Simulation summary

According to r²SCAN, RhNiBaGe2 (I-4m2) has an electron-phonon resistivity at 300 K of 44.7 μΩ·cm. At the LDA level, CdPb2SSe2 (Imm2) shows an atomic volume of 24.5 Å³ per atom. At the Stillinger-Weber (force field) level, Zn5Hg2S4Se3 (R3m) shows a C44 of 26.44 GPa, an isotropic Poisson ratio (VRH) of 0.334, a polycrystalline longitudinal sound velocity of 4.415 km/s, a S-wave velocity of the polycrystalline material of 2.202 km/s and a θD^el of 260.4 K. According to PBEsol, Mg5SeTe4 (I-4m2) has a K0 of 38 GPa. According to AM05, SnRhCa (P4/nmm) has a theoretical band gap Eg of 0.00 eV. At the r²SCAN level, NbCsF3 (Pm-3m) shows an atomic volume of 16.8 Å³ per atom. According to LDA, Cu2Mg2Ba (I4/mmm) has an atomic volume of 21.8 Å³ per atom. According to rVV10, W2Ti2S7Se (P3m1) (+1.5% biaxial strain in the (0001) plane) has an electronic density of states near the Fermi level (within about 0.4 eV) of 0.322 states/eV per atom, an E_strain of 6.063 meV per atom and an avg. in-plane stress (+ = tension) of 3.216 GPa. At the r2SCAN+D4 level, Bi2OSe2 (C2/m) (remark: doubtful: it includes the strain energy of another functional's geometry) shows a formation energy of -0.72 eV per atom. At the PBEsol level, MgCu2HfTe4 (I-42m) (-1% biaxial strain in the (001) plane) (remark: doubtful) shows a static dielectric constant ε0 of 12.5. At the r²SCAN level, CrV3 (Fm-3m) shows an atomic volume of 12.7 Å³ per atom. According to MVS, Ba3S2Te (P-3m1) has a theoretical direct band gap of 2.390 eV.